Simulation summary

Crystal; Symmetry; Theory; Mean force constant of Te by r2SCAN [N/m]
W2Te3O15; No. 15; r²SCAN, harmonic; 649